{"formula": "orthorhombic barium sulfate (BaSO4)", "sg": "Pnma, #62", "case": "(1 0 0) slab, 13.3 Å film", "xc": "HSE12+SOC", "calculated energy band gap [eV]": 6.16}
{"formula": "Zr2TiIr2In3", "sg": "Amm2", "case": "(010) surface, 19.3 Å film", "xc": "r²SCAN", "mean nearest-neighbor separation [Å]": 2.736, "film thickness (nucleus to nucleus) [Å]": 18.03, "min. internuclear distance [Å]": 2.560}
{"formula": "monoclinic KTi3O6", "sg": "P21/m, #11", "xc": "r²SCAN", "magnetic moment per atom [μB per atom]": 0.10}
{"formula": "tetragonal MgTiCu4", "sg": "P4/mmm, #123", "case": "neutral missing Cu atom (VCu) (14-fold site), 24-atom cell, from the pure elements", "xc": "GGA-PBEsol", "formation energy E_f [eV]": 1.38}